Calculated properties

Q: What does vdW-DF-cx give for CdHg2Zn3Se6 (Pmm2) (remark: doubtful: it includes the strain energy of another functional's geometry)?
A: The formation energy per atom is -0.46 eV atom⁻¹.

Q: What does r²SCAN give for Hf4NiGa (P4/mcc)?
A: The formation energy per atom is -0.38 eV atom⁻¹.

Task: estimate the r²SCAN result for TiVCr2N4 (Pm).
Answer: formation energy per atom -1.17 eV atom⁻¹

Task: estimate the PET-OMat-S (machine-learned potential) result for KReBr6 (R-3).
Answer: formation energy per atom -0.80 eV atom⁻¹

Q: What does HSE give for K3TaSe3Te (Cmc21)?
A: The formation energy per atom is -1.16 eV atom⁻¹.

Task: estimate the GGA-PBEsol result for Hg4ZnSeTe4 (R3m).
Answer: formation energy per atom -0.19 eV atom⁻¹

Q: What does GGA-PBEsol give for BaCaO2 (P4/mmm)?
A: The formation energy per atom is -2.63 eV atom⁻¹.

Task: estimate the GGA-PBEsol result for Ba2LuRuO6 (P4/mmm).
Answer: formation energy per atom -2.44 eV atom⁻¹

Q: What does MS1 give for Ti6TeS (Amm2) (Amm2 order with 67% unlike pairs) (remark: doubtful: it includes the strain energy of another functional's geometry)?
A: The formation energy per atom is -0.57 eV atom⁻¹.

Q: What does r²SCAN give for Ba3Zn2Ge2 (Immm)?
A: The formation energy per atom is -0.54 eV atom⁻¹.

Task: estimate the GGA-PBEsol result for Au5Ag4Sb (P3m1).
Answer: formation energy per atom 0.13 eV atom⁻¹

Task: estimate the r²SCAN result for W2TiTa2C5 (R3m).
Answer: formation energy per atom -0.44 eV atom⁻¹

Task: estimate the HSE result for B2 TaMo.
Answer: formation energy per atom -0.21 eV atom⁻¹

Q: What does rMS-RPBEl give for PtNi2In (I-4m2)?
A: The formation energy per atom is -0.18 eV atom⁻¹.

Task: estimate the r²SCAN result for Ti4VGa3 (I4/mmm).
Answer: formation energy per atom -0.44 eV atom⁻¹

Q: What does TM give for chalcopyrite lithium gallium diselenide (remark: doubtful: it includes the strain energy of another functional's geometry)?
A: The formation energy per atom is -0.91 eV atom⁻¹.